Computed values

Calculations on a sheet of WMoTe4 (+4% biaxial strain in its plane) with revPBE yield a work function of 4.54 eV.